First-principles data

When K4CrSe2Cl3 in P3m1, No. 156 is calculated with r²SCAN+rVV10, the atomic volume is 26.5 Å³ per atom.